formula	space group	functional	result
Ba₂HgWO₆	R-3, No. 148	DD-r2SCANH with spin-orbit coupling	excess of the least direct gap over the band gap by DD-r2SCANH 0.62 eV
KCo2O3	Cc	r2SCAN+U	volume 14 Å³/atom
La₂Se₂S	Pnma, No. 62	DFT-HSE06	formation energy -2.3 eV/atom
Co₂F₇	P1, No. 1	DFT-r2SCAN	formation energy -1.9 eV/atom